1. near-interface trivalent silicon (two N back bonds, one O back bond), Si4O5N2 on Si(001), 1.9 Å into the amorphous Si4O5N2 from interface 1, total charge 0, reaction: Si-H + NH3 → Si-NH2 + H2: HSE06 (remark: one path at one site in one model; an end point may not be fully relaxed; the path dips below its start; not checked against measurements) energy of the initial state with respect to a lone neutral passivated site and a free NH3 molecule 0.00 eV
2. SiO2/Si(001) interface, Si dangling bond (backed by three Si, a model of the Pb1 centre) near the interface, 0.6 Å into the Si from interface 2, total charge 0, reaction: Si-H + NH3 → Si-NH2 + H2: r²SCAN (remark: one path at one site in one model; an end point may not be fully relaxed; the path dips below its start; not checked against measurements) energy of the initial state with respect to a lone neutral passivated site and a free NH3 molecule 0.92 eV
3. a Si dangling bond (backed by three N) near the interface of Si3N4 on the polar faces of GaN, 1.0 Å into the amorphous Si3N4 from interface 2, the N face, (000-1), of GaN against Si3N4, total charge 0, reaction: Si-H + NH3 → Si-NH2 + H2: HSE06 (remark: one path at one site in one model; not checked against measurements) energy of the initial state with respect to a lone neutral passivated site and a free NH3 molecule 0.41 eV, TS energy vs. isolated neutral passivated site + NH3(g) 2.53 eV, E_final − [E(isolated neutral passivated site) + E(NH3, gas)] 1.29 eV
4. three-coordinated Si defect (2 × Si, 1 × O neighbors) near the interface of Si(001) with a SiO2/HfO2 stack, SiO2 next to the Si, 0.5 Å into the Si from interface 4, the lower (001) face of Si against SiO2, total charge 0, reaction: Si-H + NH3 → Si-NH2 + H2: HISS (remark: one path at one site in one model; the molecule starts bonded to another atom; not checked against measurements) energy of the initial state with respect to a lone neutral passivated site and a free NH3 molecule -1.44 eV
5. near-interface Si dangling-bond defect (two Ge neighbors, one Si neighbor) in HfO2/SiO2/strained Si0.75Ge0.25(001) (lattice-matched in plane to Si), 0.6 Å into the Si0.75Ge0.25 from interface 4, the lower (001) face of Si0.75Ge0.25 against SiO2, total charge 0, reaction: Si-H + NH3 → Si-NH2 + H2: RPBE (remark: one path at one site in one model; the bonds that change differ from those named; an end point may not be fully relaxed; not checked against measurements) energy of the initial state with respect to a lone neutral passivated site and a free NH3 molecule 1.29 eV